Within DFT-HSE06, GeClBr (space group C2/m) (external pressure of 2 GPa) is found to have a calculated energy band gap of 3.11 eV.

Within optB88-vdW, HfPd (space group P4/nmm) (-1.5% biaxial strain in the (110) plane) is found to have a DOS within ~0.2 eV of E_F of 0.799 states/eV per atom and an average band velocity magnitude at E_F of 2.795 10⁵ m/s.

Nb2MnFeIr2Al2 (space group P-4m2) (+1.5% biaxial strain in the (001) plane) was studied in MS1, where its DOS within ~0.2 eV of E_F equals 0.202 states/eV per atom, its near-E_F spin polarization equals 87.36 %, its maximum local spin moment equals 1.364 μB, its strain energy per atom equals 6.999 meV/atom and its mean in-plane stress (negative in compression) equals 5.243 GPa.

Within DFT-PBEsol, ZrMg2GeO6 (space group R3) is found to have a harmonic mean of the directional hole effective masses of 2.539 mₑ, a G_H of 98.29 GPa, a VRH-averaged elastic modulus E of 250.4 GPa, a C11 of 325.3 GPa and a C12 of 130.0 GPa.

D03 GaFe3 (space group Fm-3m) was studied in v2-sregTM, where its magnetic moment equals 1.57 μ_B/atom.

Within DFT-PBEsol, K2CuAuCl6 (space group I4/mmm) (remark: doubtful: two programs disagree under PBEsol) is found to have a photon energy at which the absorption coefficient reaches 10 μm⁻¹ of 0.424 eV, a n at 589 nm of 1.177 and an optical extinction coefficient at a wavelength of 589 nm of 1.167.

AlCuIrZr (space group P4_2/mmc) was studied in RPA@r2SCAN, where its total energy with respect to the F-43m-ordered phase equals 69.16 meV/atom.

Within rev-vdW-DF2, zirconium(IV) molybdate (space group P-3m1) (uniaxially strained by +1% along [11-20]) (remark: doubtful: the cells may differ in a second way, such as a distortion that only some of them made, so their differences needn't come from the stated change) is found to have an electron band mass of 1.02 mₑ.

Within DFT-PBEsol, AgK2 (space group P6/mmm) is found to have a volume of 36.2 A^3/atom.

Within DFT-PBEsol, PtCd2O4 (space group Cmmm) is found to have a volume of 14.2 A^3/atom.

Within DFT-r2SCAN, distrontium stannate (space group P2_1/c) (uniaxially strained by +0.8% along [010]) is found to have a lattice constant a of 6.113 Å, a b-axis length of 7.543 Å, a c lattice constant of 11.10 Å, a mass density of 5.122 g/cm3, an average nearest-neighbor distance of 2.110 Å and a shortest O–neighbor distance in the first coordination shell of 1.942 Å.

Within PBEsol+DMFT, CrMo5N6 (space group C2/m) (same cell size and shape as Hf5CrN6) is found to have a calculated energy band gap of 0.00 eV.

Cd2Pb3S2Te3 (space group Cm) (same cell size and shape as Pb3Zn2S2Te3) was studied in DFT-PBEsol (remark: doubtful: the gap is so narrow that the bands may be crossed or inverted), where its calculated energy band gap equals 0.08 eV.

CoNi5 (space group P-62m) (+1% biaxial strain in the (0001) plane) was studied in CHGNet 0.3.0 (machine-learned potential), where its strain energy per atom equals 2.241 meV/atom and its mean in-plane stress (negative in compression) equals 3.273 GPa.

Within DFT-PBEsol, vacancy-ordered double perovskite Rb2SeBr6 (space group Fm-3m) (+2.4% uniaxial strain along [111]) (remark: doubtful) is found to have a harmonic mean of the directional hole effective masses of 1.013 mₑ.

InPd6 (space group R-3) was studied in PET-OMat-S (machine-learned potential) (remark: without LO-TO splitting), where its highest-frequency Γ mode without LO–TO splitting equals 185 cm^-1.